With DFT (r2SCAN), we obtain for the neutral Pd vacancy (next to 2 Mg, 8 Pd and 2 Pt) in triclinic Mg₂Pt₃Pd₈ (space group #2) (26-atom cell) a mean radial shift ⟨Δr⟩ of the defect's first neighbours (negative if inward) of -0.035 Å and a maximum host-atom displacement of 0.071 Å.

With DFT (r2SCAN), we obtain for the neutral Mg vacancy (next to 3 S and 1 Se) in monoclinic MgCdSSe (space group #8) (36-atom cell) a mean radial shift ⟨Δr⟩ of the defect's first neighbours (negative if inward) of 0.103 Å and a maximum host-atom displacement of 0.219 Å.

Calculations on a neutral Ti vacancy (site 2 of 5) in HfTi7C2N2 (space group Pmm2) (36-atom cell) with DFT (r2SCAN) yield a mean radial shift ⟨Δr⟩ of the defect's first neighbours (negative if inward) of 0.050 Å and a maximum host-atom displacement of 0.149 Å.

With DFT (r2SCAN), we obtain for a neutral Al vacancy in Zn2CrAl3O8 (space group R-3m) (28-atom cell) a mean radial shift ⟨Δr⟩ of the defect's first neighbours (negative if inward) of 0.203 Å and a maximum host-atom displacement of 0.290 Å.

With DFT-PBEsol, we obtain for a neutral Ge-on-Pt antisite (14-fold site) in trigonal PtCoGe (space group #156) (36-atom cell) (remark: doubtful) a mean radial shift ⟨Δr⟩ of the defect's first neighbours (negative if inward) of 0.003 Å and a maximum host-atom displacement of 0.220 Å.

Calculations on a neutral Al-on-Rh antisite in trigonal Hf₃Rh₂PdAl₃ (space group #157) (27-atom cell) with DFT (r2SCAN) yield a mean radial shift ⟨Δr⟩ of the defect's first neighbours (negative if inward) of 0.064 Å and a maximum host-atom displacement of 0.117 Å.

With DFT (r2SCAN), we obtain for the neutral Ti vacancy in orthorhombic TiSiGe (space group #43) (36-atom cell) a mean radial shift ⟨Δr⟩ of the defect's first neighbours (negative if inward) of -0.040 Å and a maximum host-atom displacement of 0.145 Å.

Calculations on the neutral B vacancy in monoclinic Ba₂Ir₂BGe₂ (space group #12) (28-atom cell) with DFT (r2SCAN) yield a mean radial shift ⟨Δr⟩ of the defect's first neighbours (negative if inward) of 0.419 Å and a maximum host-atom displacement of 0.423 Å.

Calculations on a neutral Te vacancy (site 3 of 6) in Cd7STe6 (space group R3m) (42-atom cell) with DFT (r2SCAN) yield a mean radial shift ⟨Δr⟩ of the defect's first neighbours (negative if inward) of -0.155 Å and a maximum host-atom displacement of 1.144 Å.

Calculations on the neutral Zr vacancy in orthorhombic ZrAuInSn (space group #47) (32-atom cell) with DFT (r2SCAN) yield a mean radial shift ⟨Δr⟩ of the defect's first neighbours (negative if inward) of -0.079 Å and a maximum host-atom displacement of 0.178 Å.

Calculations on the neutral Sc vacancy (next to 4 In and 8 Sc) in tetragonal Sc₆ZnIn (space group #123) (32-atom cell) with DFT (r2SCAN) yield a mean radial shift ⟨Δr⟩ of the defect's first neighbours (negative if inward) of -0.051 Å and a maximum host-atom displacement of 0.114 Å.

With DFT (r2SCAN), we obtain for a neutral Sc vacancy (site 3 of 5) in Sc7AlN8 (space group P2/m) (32-atom cell) a mean radial shift ⟨Δr⟩ of the defect's first neighbours (negative if inward) of 0.079 Å and a maximum host-atom displacement of 0.098 Å.

Calculations on the neutral Mn vacancy in tetragonal MnPt₄Pd₃ (space group #139) (32-atom cell) with DFT (r2SCAN) yield a mean radial shift ⟨Δr⟩ of the defect's first neighbours (negative if inward) of -0.034 Å and a maximum host-atom displacement of 0.071 Å.

Calculations on a neutral In-on-Rh antisite in Y3Rh2AuIn3 (space group P31m) (27-atom cell) with DFT (r2SCAN) yield a mean radial shift ⟨Δr⟩ of the defect's first neighbours (negative if inward) of 0.126 Å and a maximum host-atom displacement of 0.159 Å.

With DFT (r2SCAN), we obtain for a neutral Ni-on-As antisite (site 2 of 3) in Ca2Pd3NiAs4 (space group P-4m2) (30-atom cell) a mean radial shift ⟨Δr⟩ of the defect's first neighbours (negative if inward) of 0.021 Å and a maximum host-atom displacement of 0.463 Å.

Calculations on a neutral Mn-on-Ga antisite in cubic WMn₂Ga (space group #225) (32-atom cell) with DFT-PBEsol yield a mean radial shift ⟨Δr⟩ of the defect's first neighbours (negative if inward) of -0.057 Å and a maximum host-atom displacement of 0.057 Å.

Calculations on a neutral Zr-on-Cu antisite in trigonal ZrNiCuAl (space group #164) (32-atom cell) with DFT (r2SCAN) yield a mean radial shift ⟨Δr⟩ of the defect's first neighbours (negative if inward) of 0.088 Å and a maximum host-atom displacement of 0.199 Å.

With DFT (r2SCAN), we obtain for the neutral O vacancy (site 3 of 3) in tetragonal Pb₂HfNbO₆ (space group #107) (30-atom cell) a mean radial shift ⟨Δr⟩ of the defect's first neighbours (negative if inward) of -0.115 Å and a maximum host-atom displacement of 0.515 Å.

Calculations on a neutral Ti-on-Ta antisite (next to 5 Si, 4 Ta and 6 Ti) in orthorhombic Ti₅Ta₅Si₆ (space group #38) (32-atom cell) with DFT (r2SCAN) yield a mean radial shift ⟨Δr⟩ of the defect's first neighbours (negative if inward) of 0.004 Å and a maximum host-atom displacement of 0.060 Å.

Calculations on a neutral S-on-Se antisite (next to 3 Hf) in trigonal HfTaS₂Se₂ (space group #156) (24-atom cell) with r²SCAN+D3(BJ) yield a mean radial shift ⟨Δr⟩ of the defect's first neighbours (negative if inward) of -0.019 Å and a maximum host-atom displacement of 0.020 Å.

With DFT-PBEsol, we obtain for a neutral Co-on-Ir antisite in monoclinic IrCo₃Ni₄ (space group #12) (32-atom cell) a mean radial shift ⟨Δr⟩ of the defect's first neighbours (negative if inward) of -0.033 Å and a maximum host-atom displacement of 0.038 Å.

Calculations on a neutral Al vacancy (next to 5 Ni and 3 Ru) in RuNi2Al3 (space group P-3m1) (36-atom cell) with DFT (r2SCAN) yield a mean radial shift ⟨Δr⟩ of the defect's first neighbours (negative if inward) of -0.034 Å and a maximum host-atom displacement of 0.099 Å.

With DFT (r2SCAN), we obtain for the neutral B vacancy in tetragonal H₄CuBO₄Cl (space group #85) (44-atom cell) a mean radial shift ⟨Δr⟩ of the defect's first neighbours (negative if inward) of 0.114 Å and a maximum host-atom displacement of 1.246 Å.

Calculations on the neutral Pb vacancy (site 1 of 4) in monoclinic Pb₇S₂Se₅ (space group #12) (42-atom cell) with DFT (r2SCAN) yield a mean radial shift ⟨Δr⟩ of the defect's first neighbours (negative if inward) of 0.069 Å and a maximum host-atom displacement of 0.130 Å.

With DFT (r2SCAN), we obtain for the neutral O vacancy (4-fold site) in rhombohedral BaMg₂As₂O₈ (space group #148) (52-atom cell) a mean radial shift ⟨Δr⟩ of the defect's first neighbours (negative if inward) of -0.183 Å and a maximum host-atom displacement of 0.183 Å.

Calculations on the neutral O vacancy in tetragonal CaTeO₄ (space group #88) (24-atom cell) with DFT (r2SCAN) yield a mean radial shift ⟨Δr⟩ of the defect's first neighbours (negative if inward) of -0.205 Å and a maximum host-atom displacement of 0.279 Å.

With DFT-PBEsol, we obtain for the neutral O vacancy (next to 1 Hf and 1 Sc) in trigonal Ba₃ScHf₂O₉ (space group #164) (30-atom cell) a mean radial shift ⟨Δr⟩ of the defect's first neighbours (negative if inward) of 0.195 Å and a maximum host-atom displacement of 0.307 Å.

Calculations on a neutral Ga-on-Sb antisite (site 3 of 3) in monoclinic Ga₃Al₂P₂Sb₃ (space group #8) (30-atom cell) with DFT (r2SCAN) yield a mean radial shift ⟨Δr⟩ of the defect's first neighbours (negative if inward) of -0.147 Å and a maximum host-atom displacement of 0.187 Å.

With DFT-PBEsol, we obtain for the neutral Cr vacancy in cubic CrNi₃Te₄ (space group #215) (32-atom cell) a mean radial shift ⟨Δr⟩ of the defect's first neighbours (negative if inward) of -0.084 Å and a maximum host-atom displacement of 0.370 Å.

With DFT (r2SCAN), we obtain for a neutral Ag-on-Pt antisite in tetragonal ScPt₂Ag (space group #139) (32-atom cell) a mean radial shift ⟨Δr⟩ of the defect's first neighbours (negative if inward) of 0.021 Å and a maximum host-atom displacement of 0.075 Å.

With DFT (r2SCAN), we obtain for a neutral vanadium-on-Al antisite (next to 6 Al, 3 V and 3 W) in trigonal V₃WAl₂C₂ (space group #156) (32-atom cell) a mean radial shift ⟨Δr⟩ of the defect's first neighbours (negative if inward) of 0.001 Å and a maximum host-atom displacement of 0.024 Å.

Calculations on a neutral Zr-on-Zn antisite in monoclinic Zr₄ZnO₂ (space group #11) (28-atom cell) with DFT (r2SCAN) yield a mean radial shift ⟨Δr⟩ of the defect's first neighbours (negative if inward) of 0.038 Å and a maximum host-atom displacement of 0.191 Å.